Calculated properties

orthorhombic SiSe2 in Ibam, (120) surface by r2SCAN+rVV10 => E_surf 0.1 J/m^2